Computed values

gadolinium-doped wurtzite GaN (16.7% of cation sites), (0001) film, ε_xx = ε_yy = 0%, single SQS cell (Ga40Gd8N48) / r²SCAN+rVV10 / average Bader charge per Ga atom 1.64 e / average Bader charge per Gd atom 1.90 e / average Bader charge per N atom -1.68 e